Formula	Symmetry	Theory	Reflectance (λ = 450 nm) [%]	Reflectance (λ = 550 nm) [%]	Reflectance (λ = 633 nm) [%]	Reflectance (λ = 650 nm) [%]
CrMn2SnN	P4/mmm	r2SCAN meta-GGA	47	52	54	54
Pt8Ge2B	C2/m	r2SCAN meta-GGA	51	53	58	58